Calculated properties

Compound & Space group & Case & Method & Remark & Surface energy [J/m2] \\
\hline
Cr7N32SnTiZn23(001) surface & Cm & spin-paired calculation & r2SCAN & - & 1.05 \\
CaFe2Si4Tb(100) surface & Pm & spin-paired calculation & PBEsol & - & 1.45 \\
magnesium telluride(210) surface & Fm-3m & - & r2SCAN & - & 0.39 \\
NdS2Tl(0001) surface & R-3m & - & r2SCAN+rVV10 & - & 0.32 \\
Cu2TaPdTe4 & P-42m & (100) surface & r2SCAN & - & 0.39 \\
Ag2Li3Mg3Na4Te8(20-1) surface & P1 & - & r2SCAN & may be polar & 0.31 \\
NNi2W3(110) surface & P4_132 & spin-paired calculation & r2SCAN & - & 2.95 \\
Se2SnSr(0001) surface & R-3m & - & r2SCAN+rVV10 & may be polar & 1.67 \\
SnSr3Te4(421) surface & Cmmm & - & r2SCAN & - & 0.43 \\
Mg8MoSb15Sn7Te(1-11) surface & P1 & - & r2SCAN & - & 0.49 \\
Ca7BeMn8Te8O48 & P1 & (111) surface & r2SCAN+U & may be polar & 1.05 \\
IrLa2O6Ti(010) surface & P2_1/c & - & r2SCAN & - & 0.66 \\
NiRh2 & Immm & (011) surface & r2SCAN & - & 2.41 \\
boron monoselenide(023) surface & Cmc2_1 & - & r2SCAN+rVV10 & perhaps lowered by a distortion & 0.36 \\
CdLi2SiTe4(110) surface & C2/m & - & r2SCAN+rVV10 & - & 0.18 \\
H4MgO8V2(310) surface & C2 & - & r2SCAN+rVV10 & - & 0.54 \\